DFT results

Compound	Symmetry	Theory	Result
CrMoW6	Cmmm	r2SCAN	plasma energy ħω_p 5.89 eV; Fermi velocity vF (rms) 7.15 ×10⁵ m/s; ρ·λ 10.9 ×10⁻¹⁶ Ω m²; minimum plasma frequency 5.76 eV; highest plasma frequency ωp in any direction 5.96 eV; resistivity × MFP along the best axis 10.6 ×10⁻¹⁶ Ω m²
Bi2Al2Sc5	Cmce	r2SCAN	plasma energy ħω_p 1.69 eV; Fermi velocity vF (rms) 2.14 ×10⁵ m/s; ρ·λ 39.3 ×10⁻¹⁶ Ω m²; minimum plasma frequency 0.79 eV; highest plasma frequency ωp in any direction 2.03 eV; resistivity × MFP along the best axis 26.7 ×10⁻¹⁶ Ω m²
VNb4Ta4	I4/mmm	r2SCAN	plasma energy ħω_p 5.08 eV; Fermi velocity vF (rms) 3.99 ×10⁵ m/s; ρ·λ 8.34 ×10⁻¹⁶ Ω m²; minimum plasma frequency 4.30 eV; highest plasma frequency ωp in any direction 6.37 eV; resistivity × MFP along the best axis 5.28 ×10⁻¹⁶ Ω m²
V2NbSe6	C2/m	r2SCAN+rVV10	plasma energy ħω_p 1.53 eV; Fermi velocity vF (rms) 1.82 ×10⁵ m/s; ρ·λ 60.6 ×10⁻¹⁶ Ω m²; minimum plasma frequency 0.39 eV; highest plasma frequency ωp in any direction 2.03 eV; resistivity × MFP along the best axis 34.2 ×10⁻¹⁶ Ω m²
Ta2LaLi2O7	I4/mmm	r2SCAN	plasma energy ħω_p 2.60 eV; Fermi velocity vF (rms) 5.39 ×10⁵ m/s; ρ·λ 39.5 ×10⁻¹⁶ Ω m²; minimum plasma frequency 0.13 eV; highest plasma frequency ωp in any direction 3.18 eV; resistivity × MFP along the best axis 26.3 ×10⁻¹⁶ Ω m²
Au2AgPt	Cmmm	r2SCAN	plasma energy ħω_p 6.42 eV; Fermi velocity vF (rms) 9.38 ×10⁵ m/s; ρ·λ 11.5 ×10⁻¹⁶ Ω m²; minimum plasma frequency 5.93 eV; highest plasma frequency ωp in any direction 6.68 eV; resistivity × MFP along the best axis 10.3 ×10⁻¹⁶ Ω m²
AlRu3Ti2	P4/mmm	r2SCAN	plasma energy ħω_p 4.90 eV; Fermi velocity vF (rms) 5.42 ×10⁵ m/s; ρ·λ 12.6 ×10⁻¹⁶ Ω m²; minimum plasma frequency 4.82 eV; highest plasma frequency ωp in any direction 4.94 eV; resistivity × MFP along the best axis 11.0 ×10⁻¹⁶ Ω m²
AlPtNbTi	Pmmm	r2SCAN	plasma energy ħω_p 5.33 eV; Fermi velocity vF (rms) 5.26 ×10⁵ m/s; ρ·λ 9.54 ×10⁻¹⁶ Ω m²; minimum plasma frequency 4.43 eV; highest plasma frequency ωp in any direction 6.15 eV; resistivity × MFP along the best axis 7.40 ×10⁻¹⁶ Ω m²
AuPtSr3	Cmmm	r2SCAN	plasma energy ħω_p 1.76 eV; Fermi velocity vF (rms) 3.37 ×10⁵ m/s; ρ·λ 59.4 ×10⁻¹⁶ Ω m²; minimum plasma frequency 1.76 eV; highest plasma frequency ωp in any direction 1.78 eV; resistivity × MFP along the best axis 56.8 ×10⁻¹⁶ Ω m²
BiSn5La8	I-4	r2SCAN	plasma energy ħω_p 1.23 eV; Fermi velocity vF (rms) 1.39 ×10⁵ m/s; ρ·λ 50.4 ×10⁻¹⁶ Ω m²; minimum plasma frequency 1.16 eV; highest plasma frequency ωp in any direction 1.35 eV; resistivity × MFP along the best axis 43.4 ×10⁻¹⁶ Ω m²
Pt3Pd2Ti4	C2/m	r2SCAN	plasma energy ħω_p 2.29 eV; Fermi velocity vF (rms) 2.36 ×10⁵ m/s; ρ·λ 24.9 ×10⁻¹⁶ Ω m²; minimum plasma frequency 1.91 eV; highest plasma frequency ωp in any direction 2.58 eV; resistivity × MFP along the best axis 19.4 ×10⁻¹⁶ Ω m²
CaSn3	P4mm	r2SCAN	plasma energy ħω_p 4.06 eV; Fermi velocity vF (rms) 8.51 ×10⁵ m/s; ρ·λ 28.0 ×10⁻¹⁶ Ω m²; minimum plasma frequency 3.40 eV; highest plasma frequency ωp in any direction 4.35 eV; resistivity × MFP along the best axis 24.9 ×10⁻¹⁶ Ω m²
Ba3ScHf2O9	P-3m1	r2SCAN	plasma energy ħω_p 1.43 eV; Fermi velocity vF (rms) 1.78 ×10⁵ m/s; ρ·λ 45.2 ×10⁻¹⁶ Ω m²; minimum plasma frequency 1.24 eV; highest plasma frequency ωp in any direction 1.51 eV; resistivity × MFP along the best axis 40.8 ×10⁻¹⁶ Ω m²
Pd2YSb2	P4/nmm	r2SCAN	plasma energy ħω_p 3.07 eV; Fermi velocity vF (rms) 3.60 ×10⁵ m/s; ρ·λ 21.3 ×10⁻¹⁶ Ω m²; minimum plasma frequency 2.93 eV; highest plasma frequency ωp in any direction 3.14 eV; resistivity × MFP along the best axis 19.2 ×10⁻¹⁶ Ω m²
MnGe	C2/m	r2SCAN	plasma energy ħω_p 2.33 eV; Fermi velocity vF (rms) 3.28 ×10⁵ m/s; ρ·λ 31.8 ×10⁻¹⁶ Ω m²; minimum plasma frequency 1.71 eV; highest plasma frequency ωp in any direction 3.20 eV; resistivity × MFP along the best axis 17.9 ×10⁻¹⁶ Ω m²
Zr3Si	Pnma	r2SCAN	plasma energy ħω_p 2.25 eV; Fermi velocity vF (rms) 2.28 ×10⁵ m/s; ρ·λ 23.8 ×10⁻¹⁶ Ω m²; minimum plasma frequency 1.83 eV; highest plasma frequency ωp in any direction 2.50 eV; resistivity × MFP along the best axis 19.7 ×10⁻¹⁶ Ω m²
NbK6P4	P63mc	r2SCAN+rVV10	plasma energy ħω_p 0.47 eV; Fermi velocity vF (rms) 0.51 ×10⁵ m/s; ρ·λ 131 ×10⁻¹⁶ Ω m²; minimum plasma frequency 0.39 eV; highest plasma frequency ωp in any direction 0.60 eV; resistivity × MFP along the best axis 81.0 ×10⁻¹⁶ Ω m²
Sn2Ir3Ba	P6/mmm	r2SCAN	plasma energy ħω_p 4.50 eV; Fermi velocity vF (rms) 7.33 ×10⁵ m/s; ρ·λ 19.7 ×10⁻¹⁶ Ω m²; minimum plasma frequency 2.62 eV; highest plasma frequency ωp in any direction 6.86 eV; resistivity × MFP along the best axis 9.77 ×10⁻¹⁶ Ω m²
GaZnZrMg	Pmmm	r2SCAN	plasma energy ħω_p 4.65 eV; Fermi velocity vF (rms) 6.49 ×10⁵ m/s; ρ·λ 16.1 ×10⁻¹⁶ Ω m²; minimum plasma frequency 4.11 eV; highest plasma frequency ωp in any direction 5.11 eV; resistivity × MFP along the best axis 13.7 ×10⁻¹⁶ Ω m²
BiInPd	Cmcm	r2SCAN+rVV10	plasma energy ħω_p 5.12 eV; Fermi velocity vF (rms) 7.80 ×10⁵ m/s; ρ·λ 15.4 ×10⁻¹⁶ Ω m²; minimum plasma frequency 4.22 eV; highest plasma frequency ωp in any direction 5.89 eV; resistivity × MFP along the best axis 11.6 ×10⁻¹⁶ Ω m²
In2Pd7Sr3	R-3m	r2SCAN	plasma energy ħω_p 3.52 eV; Fermi velocity vF (rms) 4.96 ×10⁵ m/s; ρ·λ 20.9 ×10⁻¹⁶ Ω m²; minimum plasma frequency 2.90 eV; highest plasma frequency ωp in any direction 4.50 eV; resistivity × MFP along the best axis 13.6 ×10⁻¹⁶ Ω m²
Pd2AgTe4	P2/m	r2SCAN+rVV10	plasma energy ħω_p 3.44 eV; Fermi velocity vF (rms) 5.34 ×10⁵ m/s; ρ·λ 23.7 ×10⁻¹⁶ Ω m²; minimum plasma frequency 3.14 eV; highest plasma frequency ωp in any direction 3.85 eV; resistivity × MFP along the best axis 20.6 ×10⁻¹⁶ Ω m²
Ba6RhTe2I3	C2/m	r2SCAN+rVV10	plasma energy ħω_p 1.08 eV; Fermi velocity vF (rms) 1.70 ×10⁵ m/s; ρ·λ 76.7 ×10⁻¹⁶ Ω m²; minimum plasma frequency 0.91 eV; highest plasma frequency ωp in any direction 1.17 eV; resistivity × MFP along the best axis 61.3 ×10⁻¹⁶ Ω m²
Sn3GaSc5	P63/mcm	r2SCAN	plasma energy ħω_p 2.38 eV; Fermi velocity vF (rms) 2.24 ×10⁵ m/s; ρ·λ 20.9 ×10⁻¹⁶ Ω m²; minimum plasma frequency 1.97 eV; highest plasma frequency ωp in any direction 3.04 eV; resistivity × MFP along the best axis 13.3 ×10⁻¹⁶ Ω m²
GaZnAg6	P-1	r2SCAN	plasma energy ħω_p 6.88 eV; Fermi velocity vF (rms) 9.57 ×10⁵ m/s; ρ·λ 10.8 ×10⁻¹⁶ Ω m²; minimum plasma frequency 5.99 eV; highest plasma frequency ωp in any direction 7.29 eV; resistivity × MFP along the best axis 9.70 ×10⁻¹⁶ Ω m²
ZnCu3Y3	C2/m	r2SCAN	plasma energy ħω_p 2.78 eV; Fermi velocity vF (rms) 2.64 ×10⁵ m/s; ρ·λ 18.5 ×10⁻¹⁶ Ω m²; minimum plasma frequency 2.06 eV; highest plasma frequency ωp in any direction 3.70 eV; resistivity × MFP along the best axis 11.2 ×10⁻¹⁶ Ω m²
Sn5Pt	I4/mcm	r2SCAN	plasma energy ħω_p 4.69 eV; Fermi velocity vF (rms) 6.39 ×10⁵ m/s; ρ·λ 15.6 ×10⁻¹⁶ Ω m²; minimum plasma frequency 4.46 eV; highest plasma frequency ωp in any direction 5.10 eV; resistivity × MFP along the best axis 13.2 ×10⁻¹⁶ Ω m²
Ag2Zn2F7	Fd-3m	r2SCAN	plasma energy ħω_p 0.51 eV; Fermi velocity vF (rms) 0.75 ×10⁵ m/s; ρ·λ 188 ×10⁻¹⁶ Ω m²; transport spin polarization Pt -100 %
IrRu2Fe	Pnma	r2SCAN	plasma energy ħω_p 3.17 eV; Fermi velocity vF (rms) 2.45 ×10⁵ m/s; ρ·λ 13.3 ×10⁻¹⁶ Ω m²; minimum plasma frequency 2.73 eV; highest plasma frequency ωp in any direction 3.83 eV; resistivity × MFP along the best axis 10.0 ×10⁻¹⁶ Ω m²
ZnCuRhSc	F-43m	r2SCAN	plasma energy ħω_p 5.79 eV; Fermi velocity vF (rms) 5.71 ×10⁵ m/s; ρ·λ 9.08 ×10⁻¹⁶ Ω m²
Al8MgY3	R3m	r2SCAN	plasma energy ħω_p 3.23 eV; Fermi velocity vF (rms) 3.54 ×10⁵ m/s; ρ·λ 18.2 ×10⁻¹⁶ Ω m²; minimum plasma frequency 2.81 eV; highest plasma frequency ωp in any direction 3.42 eV; resistivity × MFP along the best axis 16.4 ×10⁻¹⁶ Ω m²
AgSb	Cmcm	r2SCAN+rVV10	plasma energy ħω_p 7.11 eV; Fermi velocity vF (rms) 10.9 ×10⁵ m/s; ρ·λ 11.0 ×10⁻¹⁶ Ω m²; minimum plasma frequency 5.36 eV; highest plasma frequency ωp in any direction 8.46 eV; resistivity × MFP along the best axis 8.86 ×10⁻¹⁶ Ω m²